First-principles data

| Compound | Symmetry | Method | Result |
|---|---|---|---|
| Al4 Ni3 Rh1 | No. 123 | DFT (r2SCAN) | rms displacement along one axis at 298 K (Ni) 0.078 Å; rms displacement along one axis at 298 K (Rh) 0.059 Å; rms displacement along one axis at 298 K (Al) 0.069 Å |
| Ba1 Ir2 O6 | No. 146 | DFT (r2SCAN) | rms displacement along one axis at 298 K (Ba) 0.103 Å; rms displacement along one axis at 298 K (Ir) 0.060 Å; rms displacement along one axis at 298 K (O) 0.083 Å |
| Ga3 In2 La3 O12 | No. 230 | DFT (r2SCAN) | rms displacement along one axis at 298 K (La) 0.068 Å; rms displacement along one axis at 298 K (In) 0.065 Å; rms displacement along one axis at 298 K (Ga) 0.066 Å; rms displacement along one axis at 298 K (O) 0.078 Å |
| Ag1 F6 Fe1 Zn1 | No. 163 | r2SCAN+U | rms displacement along one axis at 298 K (Ag) 0.130 Å; rms displacement along one axis at 298 K (Zn) 0.122 Å; rms displacement along one axis at 298 K (Fe) 0.113 Å; rms displacement along one axis at 298 K (F) 0.143 Å |
| Mn1 O4 Zn2 | No. 95 | r2SCAN+U | rms displacement along one axis at 298 K (Zn) 0.076 Å; rms displacement along one axis at 298 K (Mn) 0.057 Å; rms displacement along one axis at 298 K (O) 0.071 Å |
| ordered Fe₃Ge₀.₅Si₀.₅ | No. 123 | DFT (r2SCAN) | rms displacement along one axis at 298 K (Fe) 0.070 Å; rms displacement along one axis at 298 K (Ge) 0.069 Å; rms displacement along one axis at 298 K (Si) 0.072 Å |
| Lu2 O7 Ru2 | No. 227 | DFT (r2SCAN) | rms displacement along one axis at 298 K (Lu) 0.075 Å; rms displacement along one axis at 298 K (Ru) 0.051 Å; rms displacement along one axis at 298 K (O) 0.073 Å |
| Mn6FeCo | P4/mmm | DFT (r2SCAN) | rms displacement along one axis at 298 K (Mn) 0.073 Å; rms displacement along one axis at 298 K (Fe) 0.067 Å; rms displacement along one axis at 298 K (Co) 0.067 Å |
| As2 Mg1 O4 | No. 135 | DFT (r2SCAN) | rms displacement along one axis at 298 K (Mg) 0.084 Å; rms displacement along one axis at 298 K (As) 0.086 Å; rms displacement along one axis at 298 K (O) 0.099 Å |
| NiO2 | P63mc | r2SCAN+U+rVV10 | rms displacement along one axis at 298 K (Ni) 0.075 Å; rms displacement along one axis at 298 K (O) 0.084 Å |
| F6 Mg1 V1 | No. 2 | r2SCAN+U | rms displacement along one axis at 298 K (Mg) 0.095 Å; rms displacement along one axis at 298 K (V) 0.084 Å; rms displacement along one axis at 298 K (F) 0.120 Å |
| Ca1 Cu3 O12 Ti4 | No. 204 | DFT (r2SCAN) | rms displacement along one axis at 298 K (Ca) 0.085 Å; rms displacement along one axis at 298 K (Cu) 0.068 Å; rms displacement along one axis at 298 K (Ti) 0.070 Å; rms displacement along one axis at 298 K (O) 0.070 Å |
| Cu2 Mg1 Sn1 Te4 | No. 82 | r2SCAN+rVV10 | rms displacement along one axis at 298 K (Cu) 0.138 Å; rms displacement along one axis at 298 K (Mg) 0.134 Å; rms displacement along one axis at 298 K (Sn) 0.113 Å; rms displacement along one axis at 298 K (Te) 0.115 Å |
| Heusler Ni₂MnAl | - | DFT (r2SCAN) | rms displacement along one axis at 298 K (Ni) 0.074 Å; rms displacement along one axis at 298 K (Mn) 0.068 Å; rms displacement along one axis at 298 K (Al) 0.072 Å |
| Cs2 I6 O18 Ti1 | No. 148 | DFT (r2SCAN) | rms displacement along one axis at 298 K (Cs) 0.128 Å; rms displacement along one axis at 298 K (Ti) 0.101 Å; rms displacement along one axis at 298 K (I) 0.103 Å; rms displacement along one axis at 298 K (O) 0.140 Å |
| B2 Co1 Ge1 O6 | No. 148 | r2SCAN+U | rms displacement along one axis at 298 K (Co) 0.065 Å; rms displacement along one axis at 298 K (Ge) 0.053 Å; rms displacement along one axis at 298 K (B) 0.063 Å; rms displacement along one axis at 298 K (O) 0.066 Å |
| MnPS3 | P-31m | r2SCAN+rVV10 | rms displacement along one axis at 298 K (Mn) 0.123 Å; rms displacement along one axis at 298 K (P) 0.095 Å; rms displacement along one axis at 298 K (S) 0.108 Å |
| Gd2TiO5 | P21/c | DFT (r2SCAN) | rms displacement along one axis at 298 K (Gd) 0.071 Å; rms displacement along one axis at 298 K (Ti) 0.070 Å; rms displacement along one axis at 298 K (O) 0.092 Å |
| Mn1 O3 Tb1 | No. 62 | r2SCAN+U | rms displacement along one axis at 298 K (Tb) 0.066 Å; rms displacement along one axis at 298 K (Mn) 0.063 Å; rms displacement along one axis at 298 K (O) 0.075 Å |
| Ba1 Ca1 Mn1 Te3 | No. 62 | r2SCAN+rVV10 | rms displacement along one axis at 298 K (Ba) 0.120 Å; rms displacement along one axis at 298 K (Ca) 0.139 Å; rms displacement along one axis at 298 K (Mn) 0.120 Å; rms displacement along one axis at 298 K (Te) 0.121 Å |
| As2 Sr3 | No. 62 | r2SCAN+rVV10 | rms displacement along one axis at 298 K (Sr) 0.108 Å; rms displacement along one axis at 298 K (As) 0.102 Å |
| Ag1 F3 K1 | No. 62 | DFT (r2SCAN) | rms displacement along one axis at 298 K (K) 0.150 Å; rms displacement along one axis at 298 K (Ag) 0.100 Å; rms displacement along one axis at 298 K (F) 0.151 Å |
| Ag2 Cs2 Hf1 S4 | No. 21 | r2SCAN+rVV10 | rms displacement along one axis at 298 K (Cs) 0.159 Å; rms displacement along one axis at 298 K (Ag) 0.156 Å; rms displacement along one axis at 298 K (Hf) 0.097 Å; rms displacement along one axis at 298 K (S) 0.123 Å |
| Mg1 O12 V3 Y4 | No. 2 | r2SCAN+U | rms displacement along one axis at 298 K (Y) 0.068 Å; rms displacement along one axis at 298 K (Mg) 0.067 Å; rms displacement along one axis at 298 K (V) 0.057 Å; rms displacement along one axis at 298 K (O) 0.074 Å |
| O4 Sb1 Sc1 | No. 65 | DFT (r2SCAN) | rms displacement along one axis at 298 K (Sc) 0.062 Å; rms displacement along one axis at 298 K (Sb) 0.052 Å; rms displacement along one axis at 298 K (O) 0.073 Å |
| As2 Mg3 O8 | No. 14 | DFT (r2SCAN) | rms displacement along one axis at 298 K (Mg) 0.084 Å; rms displacement along one axis at 298 K (As) 0.072 Å; rms displacement along one axis at 298 K (O) 0.093 Å |
| Br6 Cd1 Pb2 | No. 147 | r2SCAN+rVV10 | rms displacement along one axis at 298 K (Pb) 0.168 Å; rms displacement along one axis at 298 K (Cd) 0.173 Å; rms displacement along one axis at 298 K (Br) 0.161 Å |
| Ca1 O12 Rh2 Sr7 | No. 155 | DFT (r2SCAN) | rms displacement along one axis at 298 K (Sr) 0.078 Å; rms displacement along one axis at 298 K (Ca) 0.076 Å; rms displacement along one axis at 298 K (Rh) 0.058 Å; rms displacement along one axis at 298 K (O) 0.084 Å |
| SnTeSe4 | C2/m | r2SCAN+rVV10 | rms displacement along one axis at 298 K (Sn) 0.116 Å; rms displacement along one axis at 298 K (Te) 0.121 Å; rms displacement along one axis at 298 K (Se) 0.118 Å |
| C3 N6 Pu2 | No. 12 | DFT (r2SCAN) | rms displacement along one axis at 298 K (Pu) 0.077 Å; rms displacement along one axis at 298 K (C) 0.092 Å; rms displacement along one axis at 298 K (N) 0.105 Å |
| Al2 Fe3 Si3 | No. 2 | DFT (r2SCAN) | rms displacement along one axis at 298 K (Fe) 0.053 Å; rms displacement along one axis at 298 K (Al) 0.073 Å; rms displacement along one axis at 298 K (Si) 0.063 Å |
| Lu1 O8 Rb1 S2 | No. 13 | DFT (r2SCAN) | rms displacement along one axis at 298 K (Rb) 0.136 Å; rms displacement along one axis at 298 K (Lu) 0.082 Å; rms displacement along one axis at 298 K (S) 0.085 Å; rms displacement along one axis at 298 K (O) 0.113 Å |